monoclinic Nb₁₀SnPb (space group C2/m, monoclinic), -2.25% uniaxial strain along [100], other dimensions held / PET-OMAD-S (machine-learned potential) / strain energy: 6.849 meV/atom / stress along the uniaxial loading direction (positive for tension): -5.437 GPa
hexagonal WMo₂Se₂Te₄ (space group P6̄m2, hexagonal), -4.5% biaxial strain in the (0001) plane / DFT-LDA / strain energy: 61.74 meV/atom / mean in-plane normal stress in the tension-positive convention: -10.18 GPa
10H-SiC (space group P3m1, trigonal), +1% uniaxial strain along [0001], other dimensions held / GFN1-xTB (tight binding) / strain energy: 1.567 meV/atom / stress along the uniaxial loading direction (positive for tension): 4.410 GPa
rhombohedral Ba₃Lu₄O₉ (space group R3, rhombohedral), +0.75% uniaxial strain along [1-100] / PET-OMat-S (machine-learned potential) / strain energy: 0.494 meV/atom / stress along the uniaxial loading direction (positive for tension): 1.273 GPa
trigonal ordered AlAs₀.₅Sb₀.₅ (space group P3m1, trigonal), +1% biaxial strain in the (0001) plane, other dimensions held / TM / strain energy: 2.444 meV/atom / mean in-plane normal stress in the tension-positive convention: 1.499 GPa
rhombohedral Zr₃SeS₅ (space group R3, rhombohedral), -0.5% biaxial strain in the (0001) plane / DFT-LDA / strain energy: 0.574 meV/atom / mean in-plane normal stress in the tension-positive convention: -0.866 GPa
hexagonal LiIO₃, +1.6% biaxial strain in the (0001) plane / PET-OMAD-S+D3(BJ) (machine-learned potential) / strain energy: 2.617 meV/atom / mean in-plane normal stress in the tension-positive convention: 2.127 GPa
chalcopyrite Ga₀.₅Al₀.₅P, +1.5% biaxial strain in the (001) plane / r2SCAN meta-GGA / strain energy: 3.922 meV/atom / mean in-plane normal stress in the tension-positive convention: 2.070 GPa